{"formula": "Ge(100)-(2×1), with one H on each dimer atom", "case": "band of the symmetric C-H stretch of CH3 bonded to Si (3 modes per cell) at the reacting site after the step Ge-H* + SiMe3(NMe2) → Ge-SiMe3* + HNMe2, 1.3 nm² cell", "xc": "rev-vdW-DF2", "remark": "not checked against measurements; the product may have lower forms", "IR intensity per cell with the field normal to the surface [km/mol]": 8.2}
{"formula": "otherwise hydrogen-covered silicon (110) face", "case": "band of the bend of SiH bonded to three Si (6 modes per cell) at the reacting site after the step SiH2Cl2(g) → SiHCl2* + H* (at two bonded surface atoms (bare Si and bare Si)), 1.3 nm² supercell", "xc": "PBEsol", "remark": "not checked against measurements; the product may have lower forms; rough, from few k-points", "integrated IR absorption intensity per cell, summed over both in-plane polarisations [km/mol]": 1500}
{"formula": "low-cristobalite SiO2(101) (NH2 coverage: 4.9 nm⁻²)", "case": "band of the bend of NH bonded to Hf and Si (one mode per cell) at the reacting site after the step N-H* + Hf(NEtMe)4 → N-Hf(NEtMe)3* + HNEtMe, 1.6 nm² supercell", "xc": "PBEsol", "remark": "not checked against measurements; one of several forms of this termination; the product may have lower forms", "IR intensity per cell with the field normal to the surface [km/mol]": 99}
{"formula": "β-Si3N4(0001) with NH2 and NH coverages of 6.0 and 6.0 nm⁻²", "case": "band of the bend of NH bonded to two Si (2 modes per cell) at the reacting site before the step N-H* + SiH2I2 → N-SiH2I* + HI, 1.5 nm² supercell", "xc": "PBEsol", "remark": "not checked against measurements; rough, from few k-points", "integrated IR absorption intensity per cell, summed over both in-plane polarisations [km/mol]": 400}